Simulation summary

| formula | system | functional | remark | result |
|---|---|---|---|---|
| amorphous Ga-Zn oxide (Ga:Zn = 1:5) | Zn atom (bonded to 4 O; 3.44 Å from the defect) at interstitial H (charge -1; as H on metal; nearest metals Zn at 1.7 Å, Zn at 1.8 Å, Zn at 2.8 Å, Zn at 3.3 Å and Zn at 3.4 Å) | LAK on r²SCAN geometries | such values missed their lab check; a learned potential made the glass; usually not the lowest form at this charge | ⁶⁷Zn C_Q 30.0 MHz |
| amorphous In-Ga-Zn oxide (In:Ga:Zn = 2:1:2) | In atom (bonded to 6 O; to 5 O without the defect; 2.91 Å from the defect) at an O vacancy (charge +2; the missing O was bonded to 2 In and 1 Zn; nearest metals In at 2.3 Å, Zn at 2.6 Å, Zn at 2.8 Å, In at 2.9 Å and Zn at 3.2 Å) | LAK on r²SCAN geometries | such values missed their lab check, which had only other elements; a learned potential made the glass | C_Q(¹¹⁵In) 334 MHz |